{"formula": "ScWC2", "sg": "R-3m", "xc": "a learned potential, on a structure that the potential relaxed and DFT didn't", "equilibrium volume V0 from ML force field relaxation only (no DFT relaxation) [Å^3/atom]": 10.94, "E_f (MLIP energy and geometry, not DFT-relaxed) [eV atom⁻¹]": -0.479, "MLIP energy above competing phases (MLIP-relaxed structure, no DFT relaxation) [meV per atom]": 13}
{"formula": "Li4MgWN4", "sg": "I-4", "xc": "a learned potential, on a structure that the potential relaxed and DFT didn't", "equilibrium volume V0 from ML force field relaxation only (no DFT relaxation) [Å^3/atom]": 10.69, "E_f (MLIP energy and geometry, not DFT-relaxed) [eV atom⁻¹]": -0.680, "MLIP energy above competing phases (MLIP-relaxed structure, no DFT relaxation) [meV per atom]": 175}
{"formula": "orthorhombic barium indium telluride (BaIn4Te)", "sg": "Cmmm, #65", "xc": "a learned potential, on a structure that the potential relaxed and DFT didn't", "equilibrium volume V0 from ML force field relaxation only (no DFT relaxation) [Å^3/atom]": 31.02, "E_f (MLIP energy and geometry, not DFT-relaxed) [eV atom⁻¹]": -0.641, "MLIP energy above competing phases (MLIP-relaxed structure, no DFT relaxation) [meV per atom]": 57}
{"formula": "triclinic potassium yttrium rhodium oxide (KYRh4O8)", "sg": "P-1, #2", "xc": "a learned potential, on a structure that the potential relaxed and DFT didn't", "equilibrium volume V0 from ML force field relaxation only (no DFT relaxation) [Å^3/atom]": 13.00, "E_f (MLIP energy and geometry, not DFT-relaxed) [eV atom⁻¹]": -1.530, "MLIP energy above competing phases (MLIP-relaxed structure, no DFT relaxation) [meV per atom]": 46}
{"formula": "trigonal LiLaSiTe", "sg": "P-3m1, #164", "xc": "a learned potential, on a structure that the potential relaxed and DFT didn't", "equilibrium volume V0 from ML force field relaxation only (no DFT relaxation) [Å^3/atom]": 24.23, "E_f (MLIP energy and geometry, not DFT-relaxed) [eV atom⁻¹]": -1.165, "MLIP energy above competing phases (MLIP-relaxed structure, no DFT relaxation) [meV per atom]": 25}
{"formula": "orthorhombic Li-Hg-Zn compound LiHgZn", "sg": "Pnma, #62", "xc": "a learned potential, on a structure that the potential relaxed and DFT didn't", "equilibrium volume V0 from ML force field relaxation only (no DFT relaxation) [Å^3/atom]": 16.48, "E_f (MLIP energy and geometry, not DFT-relaxed) [eV atom⁻¹]": -0.248, "MLIP energy above competing phases (MLIP-relaxed structure, no DFT relaxation) [meV per atom]": 30}
{"formula": "hexagonal niobium molybdenum rhenium phosphide (NbMo2Re2P5)", "sg": "P-6m2, #187", "xc": "a learned potential, on a structure that the potential relaxed and DFT didn't", "equilibrium volume V0 from ML force field relaxation only (no DFT relaxation) [Å^3/atom]": 14.36, "E_f (MLIP energy and geometry, not DFT-relaxed) [eV atom⁻¹]": -0.525, "MLIP energy above competing phases (MLIP-relaxed structure, no DFT relaxation) [meV per atom]": 117}
{"formula": "Ti3NbBe3Si3", "sg": "Amm2", "xc": "a learned potential, on a structure that the potential relaxed and DFT didn't", "equilibrium volume V0 from ML force field relaxation only (no DFT relaxation) [Å^3/atom]": 13.15, "E_f (MLIP energy and geometry, not DFT-relaxed) [eV atom⁻¹]": -0.507, "MLIP energy above competing phases (MLIP-relaxed structure, no DFT relaxation) [meV per atom]": 52}
{"formula": "Nb2AlCH", "sg": "P63mc", "xc": "a learned potential, on a structure that the potential relaxed and DFT didn't", "equilibrium volume V0 from ML force field relaxation only (no DFT relaxation) [Å^3/atom]": 12.02, "E_f (MLIP energy and geometry, not DFT-relaxed) [eV atom⁻¹]": -0.409, "MLIP energy above competing phases (MLIP-relaxed structure, no DFT relaxation) [meV per atom]": 129}
{"formula": "hexagonal Li-Tc-Ir compound LiTc2Ir3", "sg": "P-6m2, #187", "xc": "a learned potential, on a structure that the potential relaxed and DFT didn't", "equilibrium volume V0 from ML force field relaxation only (no DFT relaxation) [Å^3/atom]": 13.85, "E_f (MLIP energy and geometry, not DFT-relaxed) [eV atom⁻¹]": -0.145, "MLIP energy above competing phases (MLIP-relaxed structure, no DFT relaxation) [meV per atom]": 121}
{"formula": "orthorhombic potassium indium hydride (K4In2H)", "sg": "Cmmm, #65", "xc": "a learned potential, on a structure that the potential relaxed and DFT didn't", "equilibrium volume V0 from ML force field relaxation only (no DFT relaxation) [Å^3/atom]": 33.70, "E_f (MLIP energy and geometry, not DFT-relaxed) [eV atom⁻¹]": -0.084, "MLIP energy above competing phases (MLIP-relaxed structure, no DFT relaxation) [meV per atom]": 74}
{"formula": "Cu2PdGe", "sg": "Pbam", "xc": "a learned potential, on a structure that the potential relaxed and DFT didn't", "equilibrium volume V0 from ML force field relaxation only (no DFT relaxation) [Å^3/atom]": 13.90, "E_f (MLIP energy and geometry, not DFT-relaxed) [eV atom⁻¹]": -0.081, "MLIP energy above competing phases (MLIP-relaxed structure, no DFT relaxation) [meV per atom]": 171}